Simulation summary

Calculations on ordered HgSe0.5S0.5 (space group P-4m2, tetragonal) with PBEsol yield a calculated density of 7.810 g/cm^3, a mean nearest-neighbor separation of 2.584 angstrom, a mean interatomic distance between sulfur and its 4 nearest neighbouring atoms of 2.563 angstrom and a mean interatomic distance between selenium and its 4 nearest neighbouring atoms of 2.649 angstrom.
With r²SCAN, we obtain for ZrNbN (space group P3m1, trigonal) (keeping the ZrWN lattice) a mean density of states in a window of roughly ±0.2 eV centred on EF of 0.259 states/eV per atom, a ⟨vF⟩ of 4.227 10⁵ m/s, a polarization-averaged intraband plasma energy of 3.288 eV, a free-carrier plasma energy in the ab plane of 3.088 eV, a c-axis unscreened plasma energy of 3.655 eV and a (ρλ)_avg over directions of 24.02 10⁻¹⁶ Ω m².
Calculations on hcp Li (space group P63/mmc) with PBE yield a mean density of states in a window of roughly ±0.4 eV centred on EF of 0.482 states/eV per atom.
Calculations on YAlN2 (space group P3m1, trigonal) (+1.5% biaxial strain parallel to (0001)) with PBEsol yield a calculated E_gap of 1.77 eV.